First-principles data

compound & system & method & remark & isotropic part of the ⁴⁷Ti hyperfine tensor [MHz] & A$_{dip}$(⁴⁷Ti) (A∥ = A$_{iso}$ + 2A_dip) [MHz] & ⁴⁷Ti quadrupolar coupling constant [MHz] & nuclear quadrupole coupling asymmetry η & spin density integrated over the atom's Voronoi cell [electrons] & s-projected spin magnetization within the atom's PAW sphere [electrons] \\
\hline
rutile titanium dioxide & $\mathrm{V_{Ti}}$–$\mathrm{V_{O}}$ center, charge -1, spin 1/2, about C1 symmetry, nucleus: Ti with 6 O at 1.88 to 2.01 Å, 2.01 Å from the atom with the most spin & HSE & this charge is never the stable one & 3.68 & -0.20 & 17.1 & 0.48 & -0.029 & -0.002 \\